(110) face of silicon in which every outermost atom carries one hydrogen atom, reaction Si-H* + SiHCl3 → Si-SiCl3* + H2, 1.25 nm² slab cell, gas phase at 10 Pa; transition-state theory on r2SCAN+rVV10 (remark: this method missed its lab check on sticking probabilities; with estimated vibrations); log₁₀ of the Arrhenius prefactor for the surface reaction starting from the adsorbed state, in s⁻¹, at 250 °C: 11.9; log10 of the first-order rate constant for reaction of the adsorbed species, in s⁻¹, at 250 °C: -12.2
titanium disilicide (TiSi₂) (Fddd, No. 70), P interstitial, another low site, P takes a site of Si and pushes that atom out, P next to 3 Si and 4 Ti, host Si displaced off the lattice sites, 0.44 Å from the nearest ideal Si site; RPBE on rescaled r2SCAN geometries (remark: not checked against measurements; a lower, broken-up form of the interstitial isn't counted); relative energy (above r2SCAN's most stable site, which has P next to 4 Si and 4 Ti, host Si displaced off the lattice sites; without zero-point energy): -0.01 eV
3C-SiC (F-43m), interstitial Cl, charge +1, no free-carrier scattering, 1e20 defects/cm³; r2SCAN + T-matrix and Boltzmann transport (remark: this method missed its lab check on dopants that give free carriers; the defect's scattering is probably a little low; may not be converged in the phonon mesh); κL (300 K, massless defect, IFC perturbation only): 313 W m-1 K-1
a-Ga-Zn-O (cation ratio Ga:Zn = 1:1), Ga atom (bonded to 4 O; 3.95 Å from the defect) at an O vacancy holding one H (charge +1; as H on metal; the missing O was bonded to 2 Ga and 2 Zn; nearest metals Ga at 1.8 Å, Zn at 2.0 Å, Ga at 2.5 Å, Zn at 2.7 Å and Zn at 2.9 Å); LAK on r2SCAN geometries (remark: such values missed their lab check; a learned potential made the glass); ⁷¹Ga QCC (C_Q): 19.3 MHz
Ir(111)-(2×2)-O (θ = 1/4, fcc sites), surface Ir atom (bonded to H, O and 9 Ir; 1.2 Å below the adsorbate-free surface's top heavy atom; one of 2 alike) beside reacted trisilylamine (split into H4NSi3 (on Ir and O) and 5 × H (on Ir)), θ = 0.98 nm⁻²; r2SCAN+rVV10 (remark: other products may be lower); Ir-H bond distance: 1.79 Å; Ir-O bond distance: 2.06 Å; shortest Ir–Ir bond length: 2.70 Å; upper end of the Ir–Ir bond-length range: 2.74 Å
aqueous oxidation of the Si-Si bond of SiH-Si under the dimer of a nine-atom cage cut from Si(100) and capped with H (a cluster model of silicon) by peracetic acid, microsolvated by 3 additional waters, 1 mol/L etchant, concerted oxidation; r2SCAN-D4/SMD//B3LYP-D4 (remark: this method missed its lab check); Gibbs free energy of the reactant complex relative to the separated reactants at 25 °C: 23.1 kJ mol⁻¹; Gibbs energy of the transition state relative to the separated reactants (2 Si-O bonds form, Si-Si breaks, O-O breaks and 4 H transfers, 25 °C): 71.7 kJ/mol; free energy of the product complex with respect to the isolated reactants at 25 °C: -437.6 kJ mol⁻¹
surface reaction Al(N(CH₃)₂)3F(ads) → Al(N(CH₃)₂)2F(ads) + N(CH₃)₂(ads) on RhAl(110) with mixed Al/Rh termination; harmonic transition-state theory on rev-vdW-DF2 (remark: this method missed its lab check on barriers; DFT didn't follow the whole path); 200 °C forward rate constant, log10(k/s⁻¹): 7.9; 300 °C forward rate constant, log10(k/s⁻¹): 8.7; 400 °C forward rate constant, log10(k/s⁻¹): 9.3; log₁₀(k_−1/s⁻¹), reverse step, per site with θ = 1 for each reacting adsorbate, T = 300 °C: 3.7
diamond-cubic Ge (Fd-3m), Al on Ge's site next to interstitial F, at the measured lattice, charge 0; DFT-r2SCAN (remark: such values missed their lab check; one k-point can split like atoms by about 0.3 eV); initial-state ΔEB(Ge 2p) w.r.t. perfect crystal (one atom at r = 3.9 Å from defect center, higher-valued of 2 site types at this r): 0.08 eV; initial-state shift in Ge 2p core-electron binding energy (ΔCEBE) from its perfect-crystal value, for a single atom 4.3 Å from the defect center: 0.10 eV; Ge 2p binding-energy shift from the defect-free crystal in the initial-state approximation (average of 2 atoms 4.4 Å from the defect center, 3rd highest shift of 3 distinct groups at that distance): -0.12 eV; initial-state Ge 2p core-level binding energy shift relative to the pristine crystal for an atom 4.4 Å from the defect center (2nd highest value among 3 inequivalent site types at that distance): -0.09 eV; initial-state Ge 2p BE shift vs. pristine bulk (one atom at 4.4 Å from the defect center, highest-valued of 3 distinct environments there): 0.10 eV
amorphous In-Zn oxide (In:Zn = 1:5), Zn atom (neighbours O at 1.97, 1.97, 1.99 and 2.02 Å; nearest metal Zn at 2.89 Å; 3.48 Å from the defect) at an O vacancy (charge +2; the missing O was bonded to 4 Zn; nearest metals Zn at 1.9 Å, Zn at 2.0 Å, Zn at 2.1 Å, Zn at 2.5 Å and Zn at 2.9 Å); DFT-r2SCAN (remark: such values missed their lab check; a learned potential made the glass); nuclear quadrupole coupling constant C_Q of ⁶⁷Zn: -13.2 MHz; asymmetry parameter η of the electric field gradient tensor: 0.80
thermal atomic layer deposition of Mo on Mo(110) using Mo((CH₃)₃CN)2(N(CH₃)₂)2 followed by CH₃OH, doses: 10 Pa for 2 s then 100 Pa for 10 s, with 5 s purges; a mean-field microkinetic model on r2SCAN+rVV10//rev-vdW-DF2 (worse than guessing on published processes) (remark: this model missed its lab check; the model has no sink for the precursor's carbon, so any that stays limits growth; saturation is unsure, as dense layers rebuild the surface; no growth of Mo, with solid C favoured; that may be false, as this functional puts deposition too far uphill); net growth per cycle (GPC) of Mo at 300 °C: 0.00 atoms/nm²; net growth per cycle (GPC) of Mo at 400 °C: 0.00 atoms/nm²
aqueous [Zn(CH2N5)2(H2O)4], octahedral, singlet, ligand bound by 2 ring N; ligand, in any protonation state: 5-aminotetrazolate; B3LYP-D4/C-PCM with no outer waters; shortest bond length from Zn to the ligand's ring N: 2.074 Å; longest bond length from Zn to the ligand's ring N: 2.079 Å; min. Zn–water bond length: 2.183 Å; maximum Zn–O distance to coordinated water: 2.217 Å
Mo(NtBu)2(NMe2)2 adsorbed on TiN(111), with a full layer of O in the places of the next N, and H on one O in three, molecular adsorbate, areal density 0.62 nm⁻²; rev-vdW-DF2 (remark: not checked against measurements; an idealized termination; at best metastable, as a reacted form is lower in r2SCAN+rVV10); adsorbate binding energy Eb (more negative = stronger binding): -0.83 eV
amorphous HfO2 with 6.7 OH per nm², N atom (bonded to 2 C and Sn; accepting an H bond from O) of intact adsorbed Sn(NMe2)4, coverage 0.84 per nm²; r2SCAN ΔSCF on r2SCAN+rVV10 geometries (remark: its lab check passed, but had no case like this; one small patch, and a learned potential made the glass; at best metastable, as a reacted form is lower; a bond of the surface opens); N 1s core ionization energy (relative to the vacuum level of the surface with no adsorbate, calibrated using one experimental peak): 403.18 eV
amorphous In-Ga-Zn oxide (In:Ga:Zn = 1:1:4), Ga atom (bonded to 4 O; 3.96 Å from the defect) at an O vacancy holding one H (charge -1; as H on metal; the missing O was bonded to 1 Ga and 2 Zn; nearest metals Ga at 1.9 Å, Zn at 2.0 Å, Zn at 2.5 Å, Zn at 3.5 Å and Zn at 3.6 Å); DFT-r2SCAN (remark: such values missed their lab check; a learned potential made the glass; metals trap two of the electrons, and in HSE06 such forms are almost never as stable as charge +1; includes a lasting rearrangement of the glass); ⁷¹Ga QCC (C_Q): 14.9 MHz; asymmetry parameter η of the electric field gradient tensor: 0.54
CCCC* → CCC* + C* on Al/Ir-terminated IrAl(110); harmonic transition-state theory on rev-vdW-DF2 (remark: this method missed its lab check on barriers); 200 °C forward rate constant, log10(k/s⁻¹): -12.0; 300 °C forward rate constant, log10(k/s⁻¹): -7.6; 400 °C forward rate constant, log10(k/s⁻¹): -4.5; log₁₀(k_−1/s⁻¹), reverse step, per site with θ = 1 for each reacting adsorbate, T = 300 °C: -0.1
AlN(0001) with three NH₂ and one NH₃ per four surface Al atoms, bis(cyclopentadienyl)dihydridomolybdenum adsorbed, in-plane cell area 1.00 nm²; optB88-vdW//r2SCAN+rVV10 (remark: not checked against measurements; the polar slab has an unscreened field); molecular adsorption energy, E(surface + molecule) − E(surface) − E(molecule): -0.80 eV
EtSH adsorbed on bare W(110), coverage 0.88 per nm², intact; r2SCAN+rVV10 (remark: at best metastable, as a reacted form is lower in r2SCAN+rVV10); deformation energy of the surface: 0.11 eV; molecular deformation energy on adsorption: 0.03 eV; adsorbate-slab interaction energy, excluding deformation energies: -2.16 eV; ΔEc,nl on adsorption (nonlocal dispersion term): -0.40 eV
the gas-phase reaction MoOCl4 + Si(OCH3)(OSiH3)3 → MoO(CH3O)Cl3 + SiCl(OSiH3)3, second reactant: a molecular model of a methoxy group; surface modeled: silica; CCSD(T)//ωB97X-D3(BJ) (remark: not checked against measurements); ΔrH(298 K): -20.6 kJ mol⁻¹
amorphous mixed oxide of indium, gallium and zinc in the atomic proportions 3:2:1, In atom (bonded to 5 O; 3.66 Å from the defect) at an O vacancy holding one H (charge -1; as H on metal; the missing O was bonded to 3 In and 1 Ga; nearest metals Ga at 1.6 Å, In at 1.7 Å, In at 2.3 Å, In at 2.5 Å and Ga at 3.7 Å); DFT-r2SCAN (remark: such values missed their lab check, which had only other elements; a learned potential made the glass; it may ionize in a larger cell; metals trap two of the electrons, and in HSE06 such forms are almost never as stable as charge +1); C_Q (e²qQ/h) of ¹¹⁵In: 229 MHz; asymmetry parameter η of the electric field gradient tensor: 0.32
amorphous mixed oxide of indium, gallium and zinc in the atomic proportions 3:1:2, In atom (bonded to 6 O; 3.03 Å from the defect) at interstitial H (charge +1; as a hydroxyl; nearest metals Zn at 2.2 Å, Ga at 2.5 Å, Ga at 2.8 Å, Zn at 2.8 Å and In at 3.0 Å); LAK on r2SCAN geometries (remark: such values missed their lab check, which had only other elements; a learned potential made the glass); C_Q (e²qQ/h) of ¹¹⁵In: -286 MHz
tetragonal (P42/nmc) Hf₀.₅Zr₀.₅O₂ co-doped with Al on 6.25% and Ge on 3.12% of the cation sites, with compensating vacancies on 1.56% of the O sites, stress-free, Zr₁₅Hf₁₄Al₂GeO₆₃ SQS supercell, one configuration; r2SCAN+rVV10 (remark: the tetragonal cell is distorted, and is tetragonal only on average); average effective coordination number of Al: 4.1; mean bond length at Al sites: 1.798 Å; average effective coordination number of Hf: 6.5; mean bond length at Hf sites: 2.128 Å; average effective coordination number of Zr: 6.6; mean bond length at Zr sites: 2.144 Å
amorphous mixed oxide of indium, gallium and zinc in the atomic proportions 3:1:1, O atom (neighbours Zn at 1.95 Å (which has 4 O), Zn at 1.96 Å (4 O), Zn at 2.05 Å (4 O), In at 2.23 Å (6 O); 2.9 Å from the defect) at an O vacancy (charge +2; the missing O was bonded to 2 In and 2 Zn; nearest metals In at 2.0 Å, Zn at 2.3 Å, Zn at 2.3 Å, In at 3.0 Å and Zn at 3.4 Å); HSE06 ΔSCF on r2SCAN geometries (remark: not checked against measurements; a learned potential made the glass; includes a lasting rearrangement of the glass; without the cell's charged background, about 0.2 eV higher per unit of positive charge); ΔBE(O 1s) relative to the O mean in the defect-free film: 0.53 eV
Li₅Ni₃N₃ (P6̄2m, No. 189), single-crystalline, (101̄1) top surface, I ∥ [1̄21̄0], specularity parameter p = 0 at all surfaces; r2SCAN + a Boltzmann size-effect model (remark: not checked against measurements; its bulk resistivity comes from a calculation that missed its lab check); 295 K resistivity of a square nanowire, 5 nm × 5 nm cross-section: 874 micro-ohm cm; 295 K resistivity of a square nanowire, 10 nm × 10 nm cross-section: 456 micro-ohm cm; 295 K resistivity of a square nanowire, 20 nm × 20 nm cross-section: 247 micro-ohm cm
polar Pca2₁ phase of ZrO₂ with 3.12 cat.% Mg and compensating vacancies on 1.56% of O sites, in-plane cell vectors of the polar phase's (111) plane scaled by -3% biaxial strain, own orientation of lowest energy, one special quasi-random Zr₃₁MgO₆₃ cell; HSE06 on r2SCAN+rVV10 geometries (remark: not checked against measurements); energy relative to the polar o-phase (Pca2_1) film: 0.0 meV per formula unit
the gas-phase dissociative ionization e⁻ + AsCl3 → AsCl2 + Cl⁺ + 2 e⁻; CCSD(T)//ωB97X-D3(BJ) (remark: not checked against measurements); thermodynamic threshold energy at 0 K: 16.02 eV
dissociation of Mo(NH₂)(HF)* into Mo(NH₂)* and HF* on Mo/N-terminated β-Mo₂N(001); harmonic transition-state theory on RPBE//rev-vdW-DF2 (remark: only an estimate, as no saddle converged); 200 °C forward rate constant, log10(k/s⁻¹): 10.0; 300 °C forward rate constant, log10(k/s⁻¹): 10.6; 400 °C forward rate constant, log10(k/s⁻¹): 11.0; log₁₀(k_−1/s⁻¹), reverse step, per site with θ = 1 for each reacting adsorbate, T = 300 °C: 13.1
gas-phase dissociative ionization e⁻ + TaCl2(NMe2) → TaCl2 + NMe2⁺ + 2 e⁻; r2SCAN-D4//ωB97X-D3(BJ) (remark: not checked against measurements; a ground state's spin is unsure; the ion is taken intact, though it has a lower isomer); thermodynamic threshold energy at 0 K: 12.52 eV
HCN_ad → CN_ad + H_ad on IrSi (011) (Si-terminated, axes b < a < c); harmonic transition-state theory on optB88-vdW//rev-vdW-DF2 (remark: the same calculation in rev-vdW-DF2 missed its lab check on barriers); 200 °C forward rate constant, log10(k/s⁻¹): 3.6; 300 °C forward rate constant, log10(k/s⁻¹): 5.3; 400 °C forward rate constant, log10(k/s⁻¹): 6.5; log₁₀(k_−1/s⁻¹), reverse step, per site with θ = 1 for each reacting adsorbate, T = 300 °C: 4.5; log10 of the reactive sticking coefficient at 300 °C: -2.0
gaseous tin dichloride (SnCl2), Sn atom (bonded to 2 Cl), isolated molecule; HSE06 ΔSCF on r2SCAN+rVV10 geometries (remark: its calibration, in a metal, may not carry over); Sn 3d5/2 binding energy (referenced to the vacuum level, calibrated to one measured line): 494.34 eV
amorphous In-Ga oxide (In:Ga = 1:1), O atom (bonded to 1 In and 2 Ga at 1.87 to 2.06 Å), defect-free, quenched sample 3; HSE06 on r2SCAN geometries (remark: such values missed their lab check; a learned potential made the glass); ¹⁷O quadrupole coupling C_Q (eQV_zz/h): 4.10 MHz
first transition state in the aqueous cleavage of the Si-O bond of Si(OH)2-O in the ring Si(OH)2O(SiH2O)4 (a cluster model of SiO2) by OH⁻, 3 further explicit waters, etchant at 1 mol/L, associative path; at this point: Si-O forms and H transfer; B3LYP-D4/C-PCM; silicon–oxygen separation along the bond to the leaving group: 1.644 Å; absolute value of the imaginary frequency: 197 1/cm; forming Si–O bond distance: 2.381 Å; angle between the forming bond and the leaving-group bond: 85 degrees
5-layer stack of MoS2 in AbA BcB CaC AbA BaB stacking, bottom-up stacking notation, uppercase anions; r2SCAN+rVV10; a (fixed at the monolayer value): 3.171 Å